Task: estimate the r2SCAN+rVV10 result for a (120)-oriented CdMg2S4Zn surface (Pmn21).
Answer: surface energy per unit area 0.7 J/m^2

Q: What does r²SCAN give for a (10-2)-oriented La2NiO6Rh surface (P21/c)?
A: The surface energy per unit area is 1.4 J/m^2.

Q: What does HSE06 give for Cd5Se4S (Imm2) (temperature: 300)?
A: The largest principal value of the lattice thermal conductivity tensor at room temperature (HSE06, phonon BTE) is 8.98 W/m·K, the average isotopically pure lattice thermal conductivity at room temperature (BTE, HSE06) is 8.29 W/m·K, the 4ph share of the total scattering rate of heat-carrying phonons at room temperature (HSE06 phonon BTE) is 33.5 %, the cutoff MFP giving half of the total lattice thermal conductivity at room temperature by the BTE with the HSE06 hybrid functional is 271.4 nm, the lattice thermal conductivity κ_a at room temperature (Boltzmann transport, HSE06 hybrid functional) is 8.38 W/m·K and the BTE-calculated LTC along the b axis at room temperature using HSE06 is 7.09 W/m·K.

Q: What does r2SCAN+D4 give for Sb4SeTe2 (R-3m)?
A: The formation enthalpy is -0.1 eV/atom.

Q: What does r2SCANh give for O16SrTa6 (Amm2)?
A: The ion-clamped dielectric constant is 4.67, the lowest optical phonon frequency at Γ is -44 cm⁻¹ and the maximum phonon frequency ω_max at Γ (with NAC) is 974 cm⁻¹.

Task: estimate the r²SCAN result for a (100)-oriented AsBa2Cl surface (I41/amd).
Answer: ionization potential (IP) 3.0 eV

Task: estimate the HSE06 result for Br6Cs2Sn (Fm-3m).
Answer: theoretical smallest direct gap 2.71 eV, crystal density 4.14 g/cm3 and energy above the convex hull of competing phases -59 meV/atom

Q: What does r²SCAN give for stannite-type CdCu2SiTe4 (temperature: 300)?
A: The largest principal value of the r2SCAN BTE lattice thermal conductivity tensor at room temperature is 5.29 W/m·K, the lattice contribution to the thermal conductivity at room temperature (directional average, single isotope per element, r2SCAN + BTE) is 4.98 W/m·K, the relative weight of four-phonon processes in the scattering of heat-conducting phonons at room temperature (r2SCAN Boltzmann transport) is 16.6 %, the thermal-conductivity-weighted median phonon mean free path at room temperature from r2SCAN BTE calculations is 105.7 nm, the phononic thermal conductivity κ_ph parallel to the crystallographic a axis at room temperature from the BTE at the r2SCAN level is 5.29 W/m·K and the b-axis lattice thermal conductivity at room temperature from the Boltzmann transport equation with r2SCAN is 5.29 W/m·K.

Task: estimate the r²SCAN result for Ir2Nd5O12 (C2/m).
Answer: cell volume per atom 15 Å^3/atom

Task: estimate the PBEsol result for AgBaIn4 (Cmcm).
Answer: cell volume per atom 26 Å^3/atom

Q: What does the Boltzmann equation for a metal (r2SCAN, scaled by Ziman's formula, with PBEsol's spin-orbit correction) give for HgMg (Pm-3m)?
A: The resistivity due to phonon scattering at 77 K, calculated with Ziman's formula is 2.24 μΩ cm.

Q: What does full matrix elements in PBEsol, on HSE06's bands give for CaO3Sn (R-3)?
A: The hole mobility calculated with full matrix elements is 2 cm² V⁻¹ s⁻¹.